## Si(100)-(2×1):H,NH2 with one of each on every dimer and all NH2 along the same edge of the row, I atom (bonded to Si) of intact adsorbed SiH2I2, adsorbed at an areal density of 0.85/nm²
r2SCAN on r2SCAN+rVV10 geometries results
remark: at best metastable, as a reacted form is lower
ground-state Bader charge of I: -0.55 e
Bader charge of I with the core hole (hole charge included): 0.10 e
extra electrons in the adsorbate's Bader volumes with the core hole relative to the ground state (overestimate of charge transfer): 0.17